First-principles data

With RPBE on r2SCAN geometries, we obtain for Sn on Mo's site in MoC (P-6m2) (rich limits set by the pure elements or spontaneous vacancies, ignoring other compounds) (remark: not checked against measurements) a dissolution energy of Sn from bulk Sn (Mo-rich) of 5.28 eV and a dissolution energy of Sn from bulk Sn (C-rich) of 4.91 eV.
Calculations on the Co<sub>C</sub> defect in ZrC (No. 225) with RPBE on r2SCAN geometries (remark: not checked against measurements) yield a heat of solution of cobalt (references: bulk Co, diamond-phase carbon) of 4.32 eV.
With r2SCAN, we obtain for interstitial Os in Nb2N (P-31m) (remark: not checked against measurements) an Os defect formation energy (reference: elemental bulk Os) of 5.13 eV.
Calculations on the Pt<sub>Ti</sub> defect in TiSi<sub>2</sub> (No. 63) with PBEsol on r2SCAN geometries (remark: not checked against measurements) yield a solution energy of Pt relative to bulk Pt and bulk Ti of 2.74 eV.
Calculations on an extra Co atom in organosilicate glass (SiCOH) with CH2 as a quarter of its bridges (charge +1, Fermi level at mid-gap, mean over cells' lowest sites) with HSE06 on r2SCAN geometries (remark: not checked against measurements; the glass is a bond-switching model) yield a solution energy referenced to the isolated Co atom of -1.24 eV.
With rev-vdW-DF2 on r2SCAN+rVV10 geometries, we obtain for one N2 molecule in a-SiOₓ (x = 1.5, Si<sub>44</sub>O<sub>66</sub> model) (energetically preferred site in one glass model, centered 3 Å from the nearest atom of the unperturbed network, closest approach N–O at 2.96 Å) (remark: not checked against measurements; the glass is a bond-switching model; a lower site may be missing) a dissolution energy (referenced to the free gas, negative if favorable) of -0.24 eV.
With RPBE on rescaled r2SCAN geometries, we obtain for the bound C–vacancy pair, with the vacancy on the B site, in ZrB<sub>2</sub> (No. 191) (C adjacent to 3 B, counting the cost of creating the vacancy, diamond as C source, pure B as sink for the removed atom) (remark: not checked against measurements) a solution energy without ZPE correction of 1.72 eV.
With PBEsol on r2SCAN geometries, we obtain for the La<sub>Pt</sub> defect in PtAl<sub>2</sub> (No. 225) (chemical potentials bounded by the elemental phases or spontaneous vacancy formation, competing compounds not considered) (remark: not checked against measurements) a dissolution energy of La from bulk La (Pt-rich) of 3.45 eV and a dissolution energy of La from bulk La (Al-rich) of 0.85 eV.
With optB86b-vdW on r2SCAN geometries, we obtain for the Sb<sub>Ir</sub> defect in IrO<sub>2</sub> (No. 136) (remark: not checked against measurements) a solution energy of Sb relative to bulk Sb and bulk Ir of -1.01 eV.
With RPBE on rescaled r2SCAN geometries, we obtain for the bound Br–vacancy pair, with the vacancy on the V site, in VSi<sub>2</sub> (No. 180) (Br coordinated by 4 V and 8 Si, one Si displaced from its site onto the V sublattice, vacancy formation energy included, Br from HBr with H<sub>2</sub> as by-product, removed V referenced to elemental V) (remark: not checked against measurements) a solution energy without ZPE correction of 7.59 eV and an energy of solution corrected for zero-point vibrations using r2SCAN frequencies of 7.60 eV.
With PBEsol on r2SCAN geometries, we obtain for the Nb<sub>W</sub> defect in W<sub>2</sub>C (No. 162) (remark: not checked against measurements) a solution energy of Nb relative to bulk Nb and bulk W of -0.99 eV.
Calculations on the P<sub>i</sub> defect in OsAl (No. 221) (P incorporated from PH<sub>3</sub> with loss of H<sub>2</sub>, at its preferred site coordinated to 2 Al and 4 Os) with RPBE on rescaled r2SCAN geometries (remark: not checked against measurements) yield a solution energy without ZPE correction of 3.62 eV and an energy of solution corrected for zero-point vibrations using r2SCAN frequencies of 3.49 eV.